First-principles data

Task: estimate the r2SCAN ΔSCF on r2SCAN+rVV10 geometries result for a surface Ga atom (bonded to 3 O, and to O of the adsorbate; 0.2 Å below the adsorbate-free surface's top heavy atom) beside intact adsorbed hexafluoroacetylacetone (enol) on bare (010) β-Ga2O3 (coverage 0.73 × 10¹⁴ cm⁻²) (remark: its lab check passed, but had no case like this; the surface is metastable, as it has a lower form; its calibration, in a metal, may not carry over; at best metastable, as a reacted form is lower; a bond of the surface opens).
Answer: Ga 2p3/2 core-level binding energy (CLBE, from the surface's pre-adsorption vacuum level, aligned to one measured peak) 1123.17 eV

Q: What does PBEsol ΔSCF on r2SCAN+rVV10 geometries give for a surface Ga atom (bonded to 3 N, and to N of the adsorbate; level with the adsorbate-free surface's top heavy atom) beside reacted SiH3(NiPr2) (split into C6H16NSi (on Ga and N) and H (on Ga)) on clean GaN(10-10) (coverage 1.01 × 10¹⁴ cm⁻²) (remark: its lab check passed, but had no case like this; its calibration, in a metal, may not carry over; other products may be lower)?
A: The Ga 2p3/2 core-level binding energy (CLBE, from the surface's pre-adsorption vacuum level, aligned to one measured peak) is 1121.88 eV.